Calculated properties

Calculations on C7H10NO6P (P-1, no. 2) with HSE06 yield a computed minimum direct energy gap of 4.74 eV and a computed energy gap including spin-orbit interaction of 4.68 eV.